Simulation summary

Task: estimate the DFT-r2SCAN result for tetragonal RuO₂ (space group P4₂/mnm, no. 136) (rutile-type, pulled along [110] with all other stress components at zero) (remark: run without spin, though a magnetic state lies lower at the highest stress; past the first instability in r2SCAN).
Answer: distance between the Ru-O neighbours that the load stretches most (at 5% tensile strain) 2.014 Å, distance between the Ru-O neighbours that the load stretches most (at 6.2% tensile strain) 2.035 Å, distance between the Ru-O neighbours that the load stretches most (at 7.5% tensile strain) 2.055 Å, distance between the Ru-O neighbours that the load stretches most (at 8.8% tensile strain) 2.067 Å and distance between the Ru-O neighbours that the load stretches most (at 9.4% tensile strain) 2.065 Å